First-principles data

K3NaC4N4 (Fmm2)
functional: LDA
remark: doubtful: it includes the strain energy of another functional's geometry
mixing energy relative to NaCN and KCN in the Pmmn structure: 9.316 meV per atom